| Compound | Case | Functional | Remark | Electric quadrupole interaction constant C_Q(⁶⁷Zn) [MHz] | EFG asymmetry parameter η |
|---|---|---|---|---|---|
| InGaZnO<sub>4</sub> (amorphous) | Zn atom (neighbours O at 1.94, 1.96 and 2.08 Å; H at 1.58 Å; nearest metal Zn at 3.02 Å; 1.58 Å from the defect) at interstitial H (charge -1; as H on metal; nearest metals Zn at 1.6 Å, Zn at 1.7 Å, Zn at 3.0 Å, Ga at 3.1 Å and Zn at 3.2 Å) | r2SCAN | such values missed their lab check; a learned potential made the glass; usually not the lowest form at this charge | -19.5 | 0.62 |